Calculated properties

We ran r2SCAN on ZnRh2Cr in P4/mmm, no. 123 and found that its free-carrier plasma frequency is 3.14 eV, its root-mean-square Fermi velocity is 3.02 ×10⁵ m/s, its ρλ is 17.7 ×10⁻¹⁶ Ω m², its min. plasma freq. is 1.96 eV, its largest principal value of ω_p is 3.59 eV and its product of resistivity and electron mean free path along the most favourable axis is 13.6 ×10⁻¹⁶ Ω m².